Computed values

crystal & space group & theory & volume per atom [Å³ per atom] \\
\hline
LaTa2Si2C & P4/mmm & vdW-DF2 & 18.7 \\
tetragonal PbHg$_{4}$S$_{3}$Te$_{2}$ & I4/mmm & DFT (PBEsol) & 24.3 \\